Simulation summary

Nitrogen replacing phosphorus (N_P) in Ag₂Cd₃P₁₀ (R3m, no. 160) (9b position, fractional coordinates 0.18, 0.82, 0.24, optimal growth conditions for forming the defect) was studied in r²SCAN with HSE06 band edges, where its formation energy with the Fermi level at midgap equals 1.63 eV.
A missing nitrogen atom (v_N) in baddeleyite-type TaON (under the most favorable growth conditions for the defect) was studied in r²SCAN with HSE06 band edges (remark: further charges may be stable), where its formation energy with the Fermi level at midgap equals -0.05 eV.